Computed values

PBEsol predicts that orthorhombic Zn3Hg2CdS6 in Pmm2 has a computed band gap of 0.72 eV.
PET-OMAD-S (machine-learned potential) gives RbRhS2 in P-3m1 (remark: without LO-TO splitting) a highest zone-center phonon frequency of 326 cm⁻¹.